Computed values

MgCd3Se2S2 [Pm]; DFT (PBEsol); volume 26 Å³ per atom
B2PN, freestanding sheet; GFN1-xTB (tight binding) (remark: doubtful: the cell and its end members may not have kept one structure); energy of mixing from BN and BP as such sheets 374.6 meV/atom
AlBNP [Cm], (010) slab, 4.6 Å thick layer; PET-OMat-S (machine-learned potential); surface energy 0.9 J/m²
VCo2Sn [Fm-3m]; DFT (PBEsol); density of states within about 0.2 eV of the Fermi level 1.193 states/eV per atom; mean Fermi velocity 1.483 10⁵ m/s; largest spin moment on one atom 1.017 μB
rock-salt tantalum carbide, (001) slab, 4.5 Å thick layer; MS2; density of states within about 0.2 eV of the Fermi level 0.351 states/eV per atom
Sn3Ge6Se2S4Te3 [Cm]; DFT-LDA; mean electron mass 0.21 electron masses
BiSbS3 [C2/m], sheet, 1 layer; PBEsol+D3 (remark: doubtful: it includes the strain energy of another functional's geometry); energy of formation -0.4 eV per atom
NiCuAl2 [Cm], (010) slab, 7.3 Å thick layer; BLYP; calculated band gap 0.0 eV